{"compound": "freestanding HfO2 membrane with (101) faces and 8 cation layers, derived from the polar oIII polymorph (Pca2_1)", "system": "polar axis [001], NH3-covered surfaces (3 NH3/36 Å² each)", "method": "one-shot HSE06 on r2SCAN+rVV10 orbitals and geometries", "remark": "not checked against measurements; it may have no barrier to the lower form; some molecules are loosely bound and turn easily; sensitive to the arrangement of H; only metastable", "ionisation potential shift relative to the clean slab (measured from the bulk valence band maximum, averaged over the two faces) [eV]": -1.34}
{"compound": "a free-standing (111) film of 5 cation layers cut from monoclinic (P21/c) ZrO2", "system": "with 1 HCl taken up on each face per 49 Å² cell", "method": "one-shot HSE06 on r2SCAN+rVV10 orbitals and geometries", "remark": "not checked against measurements; sensitive to the arrangement of H", "ionisation potential shift relative to the clean slab (measured from the bulk valence band maximum, averaged over the two faces) [eV]": 0.87}